DFT results

DFT-r2SCAN predicts that La2Pt4Ge3P (No. 99) has a formation energy of -1.06 eV/atom.